{"compound": "rhombohedral CdSnO3", "system": "-1% strain applied along the [11-20] axis", "lab value": "unstrained CdSnO3 (ilmenite, R-3): band gap = 3.07 eV", "method": "DD-RSH-CAM", "calculated direct gap E_g,dir [eV]": 4.100}